Simulation summary

| compound | system | functional | remark | defect-induced initial-state Si 2p core-level shift for one atom 0.0 Å from the defect center [eV] | defect-induced initial-state Si 2p binding-energy shift for one atom 2.3 Å from the defect center (lower-valued of 2 site types at that distance) [eV] | initial-state Si 2p core-level shift (CLS) in binding energy due to the defect for a single atom at 2.3 Å from its centre (higher in value of 2 inequivalent sites there) [eV] | defect-induced initial-state Si 2p core-level shift for one atom 2.4 Å from the defect center [eV] | defect-induced initial-state O 1s core-level shift for one atom 3.2 Å from the defect center [eV] | defect-induced initial-state O 1s core-level shift for one atom 3.3 Å from the defect center [eV] |
|---|---|---|---|---|---|---|---|---|---|
| SiO2 on Si(001) (model 2) | Si dangling bond (backed by three Si, a model of the Pb1 centre) (charge 0; spin moment 1 μB; 1.1 Å into the Si from the interface; nearest its centre are Si at 0.0 Å, Si at 2.3 Å and Si at 2.3 Å) in a stack | PBEsol on HSE06 geometries | atoms' shifts narrowly missed their lab check; one small model of the interface | 0.21 | 0.02 | 0.13 | -0.02 | 0.07 | 0.00 |